Simulation summary

[DD-RSH-CAM] ZnTe [F-43m], Nb on Zn's site: nearest-neighbour Nb–Te distance, charge state +1 = 2.72 angstrom, displacement of Nb from the lattice site in charge state +1 = 0.09 angstrom, nearest-neighbour Nb–Te distance, charge state 0 = 2.73 angstrom, displacement of Nb from the lattice site in charge state 0 = 0.21 angstrom, nearest-neighbour Nb–Te distance, charge state -2 = 2.62 angstrom, displacement of Nb from the lattice site in charge state -2 = 0.83 angstrom